{"formula": "amorphous HfO2 with 6.7 OH/nm²", "case": "reaction O-[C3H9Si]* + MoCl5 → O-MoCl4* + [C3H9Si]Cl at a full inhibitor layer of (dimethylamino)trimethylsilane (bound by SiMe3(NMe2) + H* → SiC3H9* + C2H7N; 2.5 per nm²), 1.19 nm² cell, gas at 10 Pa", "xc": "transition-state theory on optB88-vdW//r²SCAN+rVV10", "remark": "not checked against measurements; an unconfirmed saddle; one patch of a glass that a learned potential made; other bonds change too; with estimated vibrations", "lg(r_net / s⁻¹) per site, competing pathways excluded, T = 250 °C": -8.7, "lg(r_net / s⁻¹) per site, competing pathways excluded, T = 400 °C": -7.2, "lg(r_net / s⁻¹) per site, competing pathways excluded, T = 550 °C": -6.3}
{"formula": "gaseous SbO2Cl", "case": "name: chlorodioxoantimony", "xc": "ωB97M-V without VV10//ωB97X-D3(BJ)", "remark": "not checked against measurements", "mean static electronic polarizability volume α′ [Å3]": 8.65}
{"formula": "amorphous indium zinc oxide with an atomic In:Zn ratio of 1:1", "case": "In atom (bonded to 6 O; 3.56 Å from the defect) at interstitial H (charge +1; as a hydroxyl; nearest metals Zn at 2.5 Å, In at 2.6 Å, In at 2.6 Å, Zn at 2.6 Å and Zn at 2.9 Å)", "xc": "HSE06 on r²SCAN geometries", "remark": "such values missed their lab check, which had only other elements; a learned potential made the glass; includes a lasting rearrangement of the glass; the sign means little, as η is near 1", "¹¹⁵In nuclear quadrupole coupling constant (C_Q) [MHz]": -186}
{"formula": "amorphous InGaZnO4 of low density (5.24 g/cm³)", "case": "O atom (bonded to 2 In and 2 Ga; to 1 In and 2 Ga without the defect; 2.70 Å from the defect) at an O vacancy holding one H (charge -1; as H on metal; the missing O was bonded to 2 Ga and 1 Zn; nearest metals Zn at 1.5 Å, Ga at 1.7 Å, Ga at 2.1 Å, In at 3.3 Å and In at 3.8 Å)", "xc": "r2SCAN", "remark": "not checked against measurements; a learned potential made the glass; metals trap two of the electrons, and in HSE06 such forms are almost never as stable as charge +1; without the cell's charged background, about 0.2 eV higher per unit of positive charge; with the core hole its sign may differ", "O 1s binding energy shift without final-state effects, relative to the O average in the defect-free film [eV]": -0.28, "initial-state ΔBE(O 1s) vs. the same atom without the defect [eV]": -0.47}
{"formula": "[AlF(OH)(H2O)4]⁺ dissolved in water", "case": "octahedral, singlet", "xc": "B3LYP-D4/C-PCM with no outer waters", "maximum harmonic vibrational wavenumber [cm⁻¹]": 3852}
{"formula": "AlN(10-10), with one NH2 on each top Al and one H on each top N", "case": "C atom (in C3H9Si; bonded to 3 H and Si; one of 3 alike) of the adsorbed product of the step N-H* + SiMe3(NMe2) → N-SiMe3* + HNMe2, coverage 1.08 per nm²", "xc": "r²SCAN+rVV10", "remark": "the product may have lower forms", "d_C-H [Å]": 1.09, "d_C-Si [Å]": 1.89, "vertical offset Δz from the highest non-H atom of the pre-adsorption surface [Å]": 2.0}
{"formula": "tetragonal (P42/nmc) Hf0.5Zr0.5O2 with La on 6.25% of the cation sites and compensating vacancies on 1.56% of the O sites", "case": "clamped to the polar phase's (001) plane at -2% biaxial strain, in its own lowest orientation, one quasi-random Hf15Zr15La2O63 cell", "xc": "HSE06 on r²SCAN+rVV10 geometries", "remark": "not checked against measurements", "HOMO offset relative to the polar Pca2_1 film, with levels aligned at the anions [eV]": -0.02, "ΔE_CBM vs polar Pca21 film (anion alignment) [eV]": 0.31}
{"formula": "gaseous AlH(NH2)2", "case": "name: diamidohydridoaluminium", "xc": "ωB97X-D3(BJ)", "Hirshfeld charge of the aluminum atom [e]": 0.54, "Hirshfeld charge q of the H atom bonded only to the central Al [e]": -0.16, "stockholder (Hirshfeld) charge on each amido group [e]": -0.19}
{"formula": "elemental tantalum (Ta)", "sg": "No. 229", "case": "freestanding 2.34-nm-thick (110)-oriented thin film, 10 atomic layers, 300 K, current along [1-1-1]", "xc": "r2SCAN", "remark": "not checked against measurements", "width-normalised ballistic conductance for a chemical potential shift of -0.2 eV [G₀/nm]": 45.4, "width-normalised ballistic conductance for a chemical potential shift of -0.1 eV [G₀/nm]": 43.5, "width-normalised ballistic conductance for a chemical potential shift of +0.1 eV [G₀/nm]": 39.3, "width-normalised ballistic conductance for a chemical potential shift of +0.2 eV [G₀/nm]": 37.2}
{"formula": "clean GaN(10-10) surface", "case": "etch step COF2(g) → COF (on 1 Ga and 1 N) + F (on 1 Ga) (COF2 breaking its C-F bond), 0.99 nm² cell", "xc": "r²SCAN+rVV10", "remark": "the saddle covers only a later part of the step; charges from the smooth valence density", "total Bader charge of the gas-derived atoms at the transition state [e]": -0.48}
{"formula": "substitutional silicon (Si_In) near the interface in an amorphous HfO2-on-In2O3 stack, both layers amorphous", "case": "3.1 Å into the amorphous In2O3 from interface 1", "xc": "r2SCAN", "remark": "one site in one model; the glass itself may hold the carrier; includes a wider rearrangement of the stack; the same calculation in HSE06 missed its lab check", "(+3/+1) charge transition level above the a-In2O3 VBM [eV]": 0.51}
{"formula": "the reaction cyclo[CH2CH2CHCHCH]* → CpH* + H* on Ru(10-15)", "xc": "optB88-vdW//rev-vdW-DF2", "remark": "the same calculation in rev-vdW-DF2 missed its lab check", "Ea from the adsorbed reactant [eV]": 0.26}